Simulation summary

compound; symmetry; case; functional; remark; result
CsNdO2; R-3m; -; hybrid DFT (HSE06); -; maximum local spin moment 2.912 μB
Cs2Pb2O3; I2_13; -; DFT (r2SCAN); -; E_f -1.40 eV per atom
B6P5N; P-62m; -; GFN1-xTB (tight binding); -; volume 15.5 Å3/atom
TaNiAl; Imma; -; DFT (r2SCAN); -; lowest ω_opt(Γ) (< 0 if imaginary) 83.89 cm-1
NbSTe; P3m1; -; r2SCAN+rVV10; without LO-TO splitting; highest-frequency Γ mode without LO–TO splitting 342 cm-1
ZnHg2SSe2; Cmc2_1; -; DFT (PBEsol); -; E_f -0.37 eV per atom
Sc3TaO; Pm-3m; -; MACE-MPA-0 (machine-learned potential); -; "longitudinal sound speed in the polycrystalline material 4.796 km/s; transverse sound velocity v_t of the polycrystalline aggregate 2.505 km/s; elastic Debye temperature θ_D 322.9 K"
Sr2SeH2; I4/mmm; -; MS2; -; calculated minimum direct band gap 2.699 eV
MnFeZnAl3; I4/mmm; -; PET-OMat-S (machine-learned potential); "doubtful: it relaxed to a cell whose proportions differ from the given one's by over 8%; without LO-TO splitting"; highest-frequency Γ mode without LO–TO splitting 369 cm-1
Nb2Cr3Co; R-3m; -; DFT (r2SCAN); -; "C33 386.7 GPa; C44 59.40 GPa; polycrystalline Poisson's ratio ν (Hill average) 0.372; longitudinal sound speed in the polycrystalline material 6.325 km/s; transverse sound velocity v_t of the polycrystalline aggregate 2.852 km/s; elastic Debye temperature θ_D 403.3 K"
SrCaSc4O8; F-43m; +1.5% biaxial strain parallel to (110); r2SCANh; -; calculated band gap 5.08 eV
Nb3Te2; I4/mmm; +2% biaxial strain parallel to (001); HSE06+D3(BJ); -; "density of states within about 0.2 eV of the Fermi energy 0.426 states/eV per atom; average of the two in-plane principal stresses (tension taken as positive) 6.628 GPa"
Pt4AgTiCu4; Pmmm; at a pressure of 10 GPa; DFT (PBEsol); without LO-TO splitting; highest-frequency Γ mode without LO–TO splitting 290 cm-1
Nb2NiSi2; P4/mbm; -; hybrid DFT (HSE06); -; lowest ω_opt(Γ) (< 0 if imaginary) 94.36 cm-1
Ga2BP3; P3m1; -; DFT-LDA; -; electron effective mass m* 0.37 m0
rhombohedral KNbO3; R3m; +2.4% biaxial strain in the (11-20) plane; DFT (PBEsol); -; "strain energy E_s 10.11 meV atom⁻¹; average of the two in-plane principal stresses (tension taken as positive) 5.250 GPa"
YNbSi; P4/nmm; -; rev-vdW-DF2; -; density of states within about 0.2 eV of the Fermi energy 1.042 states/eV per atom
CaMg2Ag2; I4/mmm; -; hybrid DFT (HSE06); -; calculated band gap 0.00 eV
Cd3Cu; Pmm2; -; DFT (PBEsol); -; volume 17.9 Å3/atom
Cu4P; I4/m; at the lattice parameters of Cu4As; HSE12; without LO-TO splitting; highest-frequency Γ mode without LO–TO splitting 183 cm-1
Ca2ZnCd3Ga2Al2; C2; applied [001]–[010] shear of +1.5%; DFT (r2SCAN); -; lowest ω_opt(Γ) (< 0 if imaginary) 53.43 cm-1
TaTiZn4; Pmmm; -; DFT (PBEsol); -; "longitudinal sound speed in the polycrystalline material 5.329 km/s; transverse sound velocity v_t of the polycrystalline aggregate 3.139 km/s; elastic Debye temperature θ_D 422.6 K"
LaInF6; Fm-3m; -; r2SCAN+D4; -; E_f -3.57 eV per atom
In2Ga4NP4As; P1; -; GAM; -; "harmonic mean of the directional hole effective masses 0.266 m0; enthalpy of mixing ΔH_mix from the R3 end members In6NP4As and Ga6NP4As -6.080 meV atom⁻¹"